{"compound": "2-cation-layer free-standing (111) slab of cubic P4̄3m HfO₂", "system": "without adsorbed species", "method": "r²SCAN+rVV10", "remark": "not checked against measurements", "bulk energy of the parent phase with respect to monoclinic P21/c bulk [meV per cation]": 152.1}
{"compound": "unsupported (101) nanosheet comprising 5 cationic layers of orthorhombic Pbcn-ZrO₂", "system": "hkl relative to a 5.0 Å × 5.6 Å × 5.2 Å cell, unpassivated", "method": "r²SCAN+rVV10", "remark": "not checked against measurements", "bulk energy of the parent phase with respect to monoclinic P21/c bulk [meV per cation]": 142.5}
{"compound": "a free-standing (001) film of 6 cation layers cut from polar orthorhombic (Pca21) Hf0.5Zr0.5O2", "system": "polar axis c, Hf and Zr in alternate planes, with 2 NH3 taken up on each face per 26 Å² cell, faces named by its polarization as cut", "method": "r²SCAN+rVV10", "remark": "not checked against measurements", "bulk energy of the parent phase with respect to monoclinic P21/c bulk [meV per cation]": 39.3}